Calculated properties

## CaSiO3 in C2/c
r2SCAN shifted to the HSE06 gap results
n(589 nm) at 35° from the a axis: 1.65
refractive index n_b at 589 nm: 1.67
RI at 589 nm (49° from the c axis): 1.69
lab value: CaSiO3 (pseudowollastonite, C2/c): refractive index = 1.61 (at 589 nm, in the basal plane)

## Mg₃Pt₂ in Immm
r²SCAN results
bare Drude plasma energy: 6.17 eV
lowest of the three principal unscreened plasma energies: 4.99 eV
Q_LSP (−ε′/ε″) at 633 nm: 0.16
fraction of incident sunlight absorbed by an opaque specimen: 39 %
luminous transmittance of a 10 nm thick film: 41 %
energy width ΔE of the hyperbolic window: 0.00 eV

## Hf3FeSi3 in C2/m
r²SCAN results
number of 5d electrons per hafnium atom in filled states: 3.2
normalized first moment of the occupied Hf 5d projected density of states about E_F: -2.60 eV
number of 3d electrons per iron atom in filled states: 7.0
normalized first moment of the occupied Fe 3d projected density of states about E_F: -2.14 eV
number of 3p electrons per silicon atom in filled states: 3.0
normalized first moment of the occupied Si 3p projected density of states about E_F: -3.88 eV

## CrMn₂SnN in P4/mmm
r²SCAN results
absorption cross section per unit volume of a small sphere in water from 400 to 700 nm: 17 μm²/μm³
absorption cross section per unit volume of a small sphere in water from 700 to 1350 nm: 5.3 μm²/μm³

## NbAl in Cmmm
r²SCAN results
energy width ΔE of the hyperbolic window: 0.00 eV
avg. Im ε_inter for λ from 800 to 2500 nm: 35

## Ba₂Sc₂Sb₂P in I4/mmm
r2SCAN+rVV10 results
Fermi-level density of states: 0.81 per eV per atom

## Pd₃Se₂ in R32
HSE06 results
calculated band-gap energy: 0.00 eV

## MnFeCl₄ in C2/m
r2SCAN+U+rVV10 results
elastic constant C11: 72.4 GPa
elastic constant C12: 21.8 GPa
elastic constant C13: 10.2 GPa
elastic constant C22: 74.4 GPa
elastic constant C23: 10.2 GPa
elastic constant C33: 26.5 GPa

## CsPtO₂ in Cmcm
r2SCAN+rVV10 results
energy above the convex hull: 42 meV per atom
atomisation energy per atom: 4.21 eV/atom
density: 6.28 g/cc
SOC-corrected formation energy: -1.069 eV/atom

## Sr6N3Cl2F in P-3m1
r2SCAN + SOC results
spin splitting of the valence band: 0.00 meV
α (VB spin splitting): 0.00 eV Å
spin splitting of the conduction band: 0.00 meV
CB spin-splitting coefficient α: 0.00 eV Å

## Ba2BiScO6 in Fm-3m
r2SCAN shifted to the HSE06 gap results
long-wavelength refractive index: 2.07
high-frequency dielectric constant ε_∞: 4.27
n(589 nm): 2.12
Abbe number: 25
threshold energy for direct absorption of 1 per micrometer: 3.98 eV
calculated blueshift of the absorption onset from the bandgap: 0.52 eV

## VMo₅Cr₄ in P4/mmm
r²SCAN results
absorption cross section per unit volume of a small sphere in water from 400 to 700 nm: 8.2 μm²/μm³
absorption cross section per unit volume of a small sphere in water from 700 to 1350 nm: 3.4 μm²/μm³

## Al(SeH)Se in Pm
r2SCAN+rVV10 results
hole mass m_h at 8 degrees from [10−1]: 0.68 m0
hole mass m_h at 9 degrees from [101]: 0.99 m0
hole eff. mass (b direction): 2.7 m0

## C₁₃H₁₈BrNO in P2₁
r2SCAN+rVV10 results
N quadrupolar coupling magnitude: 5.01 MHz
highest nuclear quadrupole resonance frequency of nitrogen: 3.77 MHz
principal EFG component V_zz at the Br site: 73.5 ×10²¹ V/m²
(V_xx − V_yy)/V_zz at the Br site: 0.09
Br quadrupolar coupling magnitude: 548 MHz
highest nuclear quadrupole resonance frequency of bromine: 275 MHz

## KLiV2O6 in C2/c
r²SCAN results
electron effective mass at 11° from the c axis: 3.3 m0
electron mass parallel to the b-axis: 12 m0
m_e* at 11° from the (100) plane normal: 26 m0

## TaMn₃Rh₄ in P4/mmm
r²SCAN results
ħω_p: 2.72 eV
root-mean-square Fermi velocity: 4.52 ×10⁵ m/s
ρλ: 32.1 ×10⁻¹⁶ Ω m²
lowest plasma frequency ω_p: 2.03 eV
largest principal plasma frequency: 3.01 eV
figure of merit ρλ along the optimal transport axis: 26.9 ×10⁻¹⁶ Ω m²

## TlPbTeI in R3m
r2SCAN+rVV10 shifted to the HSE06 gap results
long-wavelength refractive index: 3.10
high-frequency dielectric constant ε_∞: 9.62
n(589 nm): 3.83
optical birefringence (λ → ∞): 0.099
Δn at 589 nm: 0.239
threshold energy for direct absorption of 1 per micrometer: 1.94 eV

## SrCaGe2N4 in I-4
r²SCAN results
electron density-of-states effective mass: 0.32 m0
effective conduction band density of states (300 K): 4.5e+18 cm⁻³
energy offset of the second conduction band from the first: 0.97 eV
effective hole mass: 1.2 m0
valence-band density-of-states effective mass: 1.5 m0
effective density of states in the valence band at room temperature: 4.8e+19 cm⁻³

## Ca₂Pt₄Zn₃Al in P-4m2
r²SCAN results
Ca 3d projected DOS at the Fermi level (states/eV per Ca atom): 0.25
Pt 5d projected DOS at the Fermi level (states/eV per Pt atom): 0.16
Zn 3d projected DOS at the Fermi level (states/eV per Zn atom): 0.009
Al 3p projected DOS at the Fermi level (states/eV per Al atom): 0.54

## BaMn(PO₄)₂ in P-3
r2SCAN+U results
bulk modulus K: 64 GPa

## Y₄Co₃Zn in Pmm2
r²SCAN results
volume per atom: 21.6 Å^3/atom

## CsGdCdSe3 in Cmcm
r2SCAN+rVV10 results
⟨V_Bader⟩(Cs): 38.1 Å3
⟨V_Bader⟩(Gd): 17.6 Å3
⟨V_Bader⟩(Cd): 20.1 Å3
⟨V_Bader⟩(Se): 37.6 Å3

## Ca₅GeSb₂ in Pnma
r2SCAN+rVV10 results
electron density-of-states effective mass: 0.82 m0
effective conduction band density of states (300 K): 1.9e+19 cm⁻³
energy offset of the second conduction band from the first: 0.15 eV
effective hole mass: 0.64 m0
valence-band density-of-states effective mass: 1.1 m0
effective density of states in the valence band at room temperature: 2.9e+19 cm⁻³

## BaP8 in P-1
r²SCAN results
electron density-of-states effective mass: 1.2 m0
effective conduction band density of states (300 K): 3.2e+19 cm⁻³
energy offset of the second conduction band from the first: 0.17 eV
effective hole mass: 0.89 m0
valence-band density-of-states effective mass: 1.6 m0
effective density of states in the valence band at room temperature: 5.1e+19 cm⁻³

## ZnAl₂S₄ in I-42m
r2SCAN shifted to the HSE06 gap results
threshold energy for direct absorption of 1 per micrometer: 4.34 eV
calculated blueshift of the absorption onset from the bandgap: 0.27 eV
threshold energy for direct absorption of 10 per micrometer: 5.24 eV
α_direct at λ = 589 nm: 0.00 per μm
limiting efficiency of a 0.5-micrometre-thick solar cell based on the direct absorption spectrum: 0.0 %

## Ba₂HfIrO₆ in Fm-3m
r²SCAN results
Re(ε) at 633 nm: 4.6
ε″(633 nm): 0.06

## TmCuPb in P63mc
HSE06 results
remark: 4f levels left out
calculated band-gap energy: 0.00 eV

## Pd8Sb3 in R-3c
r²SCAN results
ħω_p: 2.46 eV
root-mean-square Fermi velocity: 3.30 ×10⁵ m/s
ρλ: 28.9 ×10⁻¹⁶ Ω m²
lowest plasma frequency ω_p: 2.33 eV
largest principal plasma frequency: 2.52 eV
figure of merit ρλ along the optimal transport axis: 27.9 ×10⁻¹⁶ Ω m²

## Sr3CaPd8 in R3m
r²SCAN results
L* (CIELAB colour): 81
a*: -3
colour coordinate b*: 12
chroma in the CIE L*a*b* colour space: 12

## Ca₂MgPd₅Zn₂ in P4/mbm
r²SCAN results
L* (CIELAB colour): 80
a*: 6
colour coordinate b*: 0.00
chroma in the CIE L*a*b* colour space: 6

## EuAlF₆ in Fm-3m
HSE06 results
calculated band-gap energy: 5.19 eV

## LiTl₂IrCl₆ in P-3m1
r2SCAN + SOC results
spin splitting of the valence band: 0.00 meV
α (VB spin splitting): 0.00 eV Å
spin splitting of the conduction band: 0.00 meV
CB spin-splitting coefficient α: 0.00 eV Å